Computed values

amorphous HfO2 with 6.7 F per nm², tricarbonyl(trimethylenemethane)ruthenium adsorbed on a full inhibitor layer of aniline (bound by aniline → aniline*; 3.3 per nm²), less one molecule per cell,, 1.19 nm² cell, gas at 10 Pa / transition-state theory on optB88-vdW//r2SCAN+rVV10 (remark: not checked against measurements; one patch of a glass that a learned potential made; the slab has a lower form; with estimated vibrations) / log10(equilibrium coverage) of the molecularly adsorbed species at 250 °C, as a fraction of sites and with reactions neglected -5.3
O-terminated TiN(111) (a complete O layer on the sites of the next N layer, H on a third of the O) carrying the product of O-H* + MoO$_{2}$Br$_{2}$ → O-MoO$_{2}$Br* + HBr, H2 adsorbed, lateral cell area: 0.93 nm² / RPBE//r2SCAN+rVV10 (remark: not checked against measurements; the reference surface relaxed to a lower form) / adsorption energy for molecular (undissociated) adsorption, negative if favorable 0.03 eV
α-cristobalite SiO2(101) with 4.9 Si-H per nm², bis(ethylbenzene)molybdenum adsorbed, 1.63 nm² cell / HSE06-D3(BJ)//r2SCAN+rVV10 (remark: not checked against measurements) / adsorption energy for molecular (undissociated) adsorption, negative if favorable -0.76 eV
bare Ru(0001), reaction CoCp(CO)2 → Co(C5H5)(CO)* + CO* (CoCp(CO)2 = dicarbonyl(cyclopentadienyl)cobalt) at a full inhibitor layer of acetic acid (bound by AcOH → C2H3O2* + ½ H2; 7.6 per nm²), 1.57 nm² cell, gas at 10 Pa / transition-state theory on r2SCAN+rVV10 (remark: not checked against measurements; from a constrained structure, not a true saddle; its electronic state is in doubt; the final products' energy is unknown; the inhibitors move aside, over an unknown barrier; with estimated vibrations) / log10(r$_{net}$ / s⁻¹) per site at 150 °C, competing reactions neglected -72.6 / log10(r$_{net}$ / s⁻¹) per site at 250 °C, competing reactions neglected -59.0 / log10(r$_{net}$ / s⁻¹) per site at 350 °C, competing reactions neglected -49.8